SnHfS4 (I41/a, no. 88)
functional: PBE
formation energy per atom: -0.8 eV per atom

Ta3RhO8 (P2/m, no. 10)
functional: vdW-DF2
formation energy per atom: -2.7 eV per atom

RuZrSr2O6 (Pmna, no. 53)
functional: SevenNet-l3i5 (machine-learned potential)
formation energy per atom: -2.5 eV per atom

Sn2Pb3O7 (I4/mmm, no. 139)
functional: PBEsol
formation energy per atom: -1.4 eV per atom

Ti4S4Se3Te (P3m1, no. 156)
functional: PBE+D3(BJ)
formation energy per atom: -1.1 eV per atom

TiZr2Hf2O10 (R-3m, no. 166)
functional: AM05
remark: doubtful: it includes the strain energy of another functional's geometry
formation energy per atom: -3.4 eV per atom

HfZrSr2O6 (Amm2, no. 38)
functional: SevenNet-0+D3(BJ) (machine-learned potential)
formation energy per atom: -3.4 eV per atom

Zr8C3N5 (C2/m, no. 12), C2/m ordering, 54% unlike pairs
functional: WC
remark: doubtful: it includes the strain energy of another functional's geometry
formation energy per atom: -1.8 eV per atom

Ba2PbHfO6 (P4/mmm)
functional: MACE-MPA-0 (machine-learned potential)
formation energy per atom: -2.7 eV per atom

Ta2ZrB3 (P-3m1, no. 164)
functional: PBEsol
formation energy per atom: -0.6 eV per atom

LiYTe2 (R-3m)
functional: PBEsol
formation energy per atom: -1.3 eV per atom

NbAl2SbO8 (Cm, no. 8)
functional: r2SCAN+D3(BJ)
remark: doubtful: it includes the strain energy of another functional's geometry
formation energy per atom: -2.7 eV per atom

In2CuPS2 (I-4m2, no. 119)
functional: PET-MAD-S 1.6 (machine-learned potential)
formation energy per atom: -0.6 eV per atom

HfSrC3N6 (R3, no. 146)
functional: PET-OMAD-S (machine-learned potential)
formation energy per atom: -0.7 eV per atom

AlGa3PAs3 (Cm, no. 8)
functional: PET-MAD-S 1.6 (machine-learned potential)
formation energy per atom: -0.5 eV per atom

InBNAs (R3m, no. 160)
functional: PBE+D3(BJ)
formation energy per atom: -0.1 eV per atom

In2ScYN4 (Cm, no. 8)
functional: r2SCAN
formation energy per atom: -1.0 eV per atom

HfZrPbCaO6 (I-4, no. 82)
functional: PBE
remark: doubtful: it includes the strain energy of another functional's geometry
formation energy per atom: -2.9 eV per atom

ZrSi4C3Ge2 (P3m1)
functional: MACE-MPA-0 (machine-learned potential)
formation energy per atom: -0.1 eV per atom

CaZn2 (P6/mmm)
functional: PBE
formation energy per atom: -0.3 eV per atom
experiment: CaZn2 (Imma): formation enthalpy -22.5 kcal/mol (298 K)

Cr4OS3Cl4 (Pmm2, no. 25)
functional: LDA
formation energy per atom: -1.2 eV per atom

Rh6ScAsP3 (P-6, no. 174)
functional: PBE
formation energy per atom: -0.8 eV per atom

SnInAu (P3m1, no. 156)
functional: PBE
formation energy per atom: -0.1 eV per atom

Pb2GeSiO8 (Pmmm, no. 47)
functional: r2SCAN
remark: doubtful: it includes the strain energy of another functional's geometry
formation energy per atom: -1.5 eV per atom